Task: estimate the r2SCAN meta-GGA result for Nb4Rh3Pt2 (C2/m).
Answer: volume 16 Å³ per atom